First-principles data

amorphous phase of In-Ga-Zn-O with 2:1:1 cation stoichiometry, O atom (bonded to 3 In and 1 Ga; 3.99 Å from the defect) at interstitial H (charge -1; as a hydroxyl; nearest metals Zn at 2.4 Å, Ga at 2.9 Å, In at 2.9 Å, In at 2.9 Å and In at 3.0 Å)
functional: HSE06 on r2SCAN geometries
remark: such values missed their lab check; a learned potential made the glass; it may ionize in a larger cell; metals trap two of the electrons, and in HSE06 such forms are almost never as stable as charge +1; the sign means little, as η is near 1
¹⁷O quadrupole coupling C_Q (eQV_zz/h): 3.45 MHz

underdense amorphous InGaZnO4 of density 5.24 g/cm³, O atom (bonded to 1 In, 1 Ga and 1 Zn; 3.56 Å from the defect) at an O vacancy (charge 0; the missing O was bonded to 1 Ga and 3 Zn; nearest metals Ga at 1.6 Å, Zn at 1.7 Å, Zn at 2.5 Å, Zn at 2.6 Å and Zn at 3.7 Å)
functional: DFT (r2SCAN)
remark: such values missed their lab check; a learned potential made the glass
¹⁷O quadrupole coupling C_Q (eQV_zz/h): 4.82 MHz
quadrupole asymmetry parameter η: 0.18

amorphous phase of In-Ga-Zn-O with 4:2:3 cation stoichiometry, O atom (bonded to 2 In and 2 Zn; 3.25 Å from the defect) at interstitial H (charge -1; as H on metal; nearest metals Zn at 1.6 Å, In at 1.9 Å, In at 2.4 Å, In at 3.1 Å and In at 3.2 Å)
functional: HSE06 on r2SCAN geometries
remark: such values missed their lab check; a learned potential made the glass; usually not the lowest form at this charge; includes a lasting rearrangement of the glass
¹⁷O quadrupole coupling C_Q (eQV_zz/h): 3.09 MHz

amorphous InGaO_x (In/Ga = 1/2), O atom (bonded to 1 In and 2 Ga at 1.87 to 2.21 Å), sample 2, generated by quenching, no defect introduced
functional: DFT (r2SCAN)
remark: such values missed their lab check; a learned potential made the glass
¹⁷O quadrupole coupling C_Q (eQV_zz/h): 4.22 MHz
quadrupole asymmetry parameter η: 0.54

amorphous phase of In-Ga-Zn-O with 5:1:3 cation stoichiometry, O atom (bonded to 2 In and 2 Zn; 3.96 Å from the defect) at interstitial H (charge -1; as a hydroxyl; nearest metals Zn at 2.4 Å, In at 2.6 Å, Zn at 2.6 Å, In at 2.7 Å and Zn at 2.9 Å)
functional: HSE06 on r2SCAN geometries
remark: such values missed their lab check; a learned potential made the glass; it may ionize in a larger cell; metals trap two of the electrons, and in HSE06 such forms are almost never as stable as charge +1; includes a lasting rearrangement of the glass
¹⁷O quadrupole coupling C_Q (eQV_zz/h): 3.11 MHz

Ga2O3 in the amorphous state, O atom (bonded to 3 Ga; 3.97 Å from the defect) at interstitial H (charge -1; as a hydroxyl; nearest metals Ga at 2.4 Å, Ga at 2.7 Å, Ga at 3.6 Å, Ga at 3.7 Å and Ga at 3.7 Å)
functional: LAK on r2SCAN geometries
remark: such values missed their lab check; a learned potential made the glass; metals trap two of the electrons, and in HSE06 such forms are almost never as stable as charge +1
¹⁷O quadrupole coupling C_Q (eQV_zz/h): 4.65 MHz

amorphous InZnO_x (In/Zn = 5/1), O atom (bonded to 4 In at 2.05 to 2.21 Å), sample 1, generated by quenching, no defect introduced
functional: HSE06 on r2SCAN geometries
remark: such values missed their lab check; a learned potential made the glass
¹⁷O quadrupole coupling C_Q (eQV_zz/h): -1.53 MHz

amorphous phase of In-Ga-Zn-O with 10:1:1 cation stoichiometry, O atom (bonded to 4 In; 3.25 Å from the defect) at an O vacancy holding two H (charge 0; as two H on metals; the missing O was bonded to 2 In, 1 Ga and 1 Zn; nearest metals Ga at 2.2 Å, Zn at 2.2 Å, In at 2.2 Å, In at 2.3 Å and In at 3.6 Å)
functional: DFT (r2SCAN)
remark: such values missed their lab check; a learned potential made the glass
¹⁷O quadrupole coupling C_Q (eQV_zz/h): -3.25 MHz
quadrupole asymmetry parameter η: 0.30

amorphous InGaO_x (In/Ga = 1/1), O atom (bonded to 3 In and 1 Ga at 1.87 to 2.41 Å), sample 1, generated by quenching, no defect introduced
functional: HSE06 on r2SCAN geometries
remark: such values missed their lab check; a learned potential made the glass
¹⁷O quadrupole coupling C_Q (eQV_zz/h): -2.25 MHz

amorphous phase of In-Ga-Zn-O with 3:1:1 cation stoichiometry, O atom (bonded to 3 In and 1 Ga; 2.78 Å from the defect) at an O vacancy holding one H (charge -1; as H on metal; the missing O was bonded to 2 In and 2 Zn; nearest metals Ga at 1.6 Å, In at 1.6 Å, Zn at 2.1 Å, Ga at 3.2 Å and Zn at 3.4 Å)
functional: DFT (r2SCAN)
remark: such values missed their lab check; a learned potential made the glass; it may ionize in a larger cell; metals trap two of the electrons, and in HSE06 such forms are almost never as stable as charge +1; the sign means little, as η is near 1
¹⁷O quadrupole coupling C_Q (eQV_zz/h): 1.19 MHz
quadrupole asymmetry parameter η: 0.98

amorphous phase of In-Ga-Zn-O with 2:1:2 cation stoichiometry, O atom (bonded to 2 In and 2 Zn; 3.43 Å from the defect) at interstitial H (charge -1; as a hydroxyl; nearest metals Zn at 2.5 Å, In at 2.6 Å, Ga at 2.6 Å, Zn at 2.6 Å and Zn at 2.7 Å)
functional: HSE06 on r2SCAN geometries
remark: such values missed their lab check; a learned potential made the glass; it may ionize in a larger cell; metals trap two of the electrons, and in HSE06 such forms are almost never as stable as charge +1
¹⁷O quadrupole coupling C_Q (eQV_zz/h): 3.47 MHz

amorphous GaZnO_x (Ga/Zn = 1/2), O atom (bonded to 1 Ga and 2 Zn at 1.80 to 1.96 Å), sample 1, generated by quenching, no defect introduced
functional: HSE06 on r2SCAN geometries
remark: such values missed their lab check; a learned potential made the glass
¹⁷O quadrupole coupling C_Q (eQV_zz/h): 4.65 MHz

amorphous phase of In-Ga-Zn-O with 1:1:2 cation stoichiometry, O atom (bonded to 2 In and 2 Zn; 3.25 Å from the defect) at interstitial H (charge -1; as H on metal; nearest metals Zn at 1.7 Å, In at 2.1 Å, Zn at 2.3 Å, Ga at 2.6 Å and In at 3.2 Å)
functional: DFT (r2SCAN)
remark: such values missed their lab check; a learned potential made the glass; usually not the lowest form at this charge
¹⁷O quadrupole coupling C_Q (eQV_zz/h): -3.61 MHz
quadrupole asymmetry parameter η: 0.53

amorphous phase of In-Ga-Zn-O with 1:2:1 cation stoichiometry, O atom (bonded to 2 In and 1 Zn; 3.15 Å from the defect) at an O vacancy (charge +2; the missing O was bonded to 3 Ga; nearest metals Ga at 2.5 Å, Ga at 2.6 Å, Ga at 2.8 Å, Zn at 3.5 Å and Ga at 3.6 Å)
functional: LAK on r2SCAN geometries
remark: such values missed their lab check; a learned potential made the glass; includes a lasting rearrangement of the glass
¹⁷O quadrupole coupling C_Q (eQV_zz/h): 4.80 MHz

amorphous In2O3, O atom (bonded to 3 In; 2.75 Å from the defect) at an O vacancy holding two H (charge 0; as two H on metals; the missing O was bonded to 4 In; nearest metals In at 1.8 Å, In at 2.4 Å, In at 2.5 Å, In at 3.1 Å and In at 3.7 Å)
functional: HSE06 on r2SCAN geometries
remark: such values missed their lab check; a learned potential made the glass
¹⁷O quadrupole coupling C_Q (eQV_zz/h): 4.98 MHz

amorphous phase of In-Ga-Zn-O with 2:2:1 cation stoichiometry, O atom (neighbours Zn at 1.91 Å (which has 4 O), Ga at 2.00 Å (5 O), Zn at 2.06 Å (5 O), In at 2.18 Å (5 O); 2.69 Å from the defect) at interstitial H (charge -1; as H on metal; nearest metals In at 1.9 Å, In at 1.9 Å, Zn at 3.0 Å, Ga at 3.3 Å and In at 3.4 Å)
functional: HSE06 on r2SCAN geometries
remark: such values missed their lab check; a learned potential made the glass; usually not the lowest form at this charge
¹⁷O quadrupole coupling C_Q (eQV_zz/h): 2.22 MHz
quadrupole asymmetry parameter η: 0.41